DFT results

At the r2SCAN+rVV10 level, the etch step (*O)2SiF2 + H(g) → (*O)SiF2• + *OH (H• breaking the Si-O back bond, from the O side; once the site has reacted with 1 HF) on OH-functionalized amorphous SiO₂ at 4.1 OH/nm² (initial bond lengths of one Si at the site: Si–F 1.57, 1.58 Å and Si–O 1.60, 1.61 Å, 1.61 Å bond cleaved, 1.45 nm² cell) (remark: one patch of a glass that a learned potential made; one site of one small amorphous model; the surface is metastable, as it has a lower form) shows a change in the slab's outward dipole per simulation cell from the unreacted surface to the products before desorption of -0.25 e Å.

At the r2SCAN+rVV10 level, the etch step (*N)2(*NH)Si(OH) + HF(g) + H2O(g) → (*N)(*NH)SiF(OH) + *NH + H2O(g) (HF breaking the Si-N back bond (to *N), with H2O as the proton's relay) on β-Si3N4(0001) with 6.0 OH and 6.0 NH per nm² (1.50 nm² cell) (remark: the surface is metastable, as it has a lower form) shows a shift in the out-of-plane dipole per cell relative to the pre-step surface (positive toward vacuum, after reaction and loss of any volatile product) of 0.18 e Å.

At the r2SCAN+rVV10 level, the etch step (*Si)2(*SiF)SiF + HF(g) → (*Si)(*SiF)SiF2 + *SiH (HF breaking the Si-Si back bond; doped with As; As in place of a subsurface Si, two bonds from the site) on Si(100)-(2×1):F with one F per dimer atom (1.18 nm² surface cell) (remark: a state is metallic, and so sensitive to the k-mesh) shows a change in outward dipole moment per cell from the initial surface to the transition state of 0.03 e Å, a Hirshfeld charge at the saddle point on the F atom taking part in the reaction of -0.06 e and a Hirshfeld charge at the saddle point on the H atom taking part in the reaction of 0.10 e.

At the r2SCAN+rVV10 level, the etch step (*Ge)(*GeH)(*Si)Si(OH) + H2O(g) → (*GeH)(*Si)Si(OH)2 + *GeH (H2O breaking the Si-Ge back bond) on Si0.5Ge0.5(100), with OH on each dimer's Si and H on its Ge, on alternate sides of the row (at the Si that starts bonded to O at 1.66, Si at 2.36, Ge at 2.39 and Ge at 2.47 Å, whose 2.39 Å bond breaks, 1.22 nm² cell) (remark: one random arrangement of the alloy) shows a change in outward dipole moment per cell from the initial surface to the transition state of 0.17 e Å, a Hirshfeld charge at the saddle point on the Ge atom taking part in the reaction of -0.09 e, a Hirshfeld charge at the saddle point on the Si atom taking part in the reaction of 0.26 e, a Hirshfeld charge at the saddle point on the O atom taking part in the reaction of -0.13 e, a Hirshfeld charge at the saddle point on the H atom taking part in the reaction of 0.10 e and a change in the slab's outward dipole per simulation cell from the unreacted surface to the products before desorption of -0.06 e Å.

According to r2SCAN+rVV10, the etch step (*Ge)2(*GeCl)GeCl + HF(g) → (*Ge)2(*GeCl)GeF + HCl(g) (HF replacing Cl) on Ge(100)-(2×1):Cl with one Cl per dimer atom (1.28 nm² surface cell) has a change in outward dipole moment per cell from the initial surface to the transition state of 0.04 e Å, a Hirshfeld charge at the saddle point on the Ge atom taking part in the reaction of 0.17 e, a Hirshfeld charge at the saddle point on the Cl atom taking part in the reaction of -0.17 e, a Hirshfeld charge at the saddle point on the F atom taking part in the reaction of -0.11 e, a Hirshfeld charge at the saddle point on the H atom taking part in the reaction of 0.11 e and a shift in the out-of-plane dipole per cell relative to the pre-step surface (positive toward vacuum, after reaction and loss of any volatile product) of -0.05 e Å.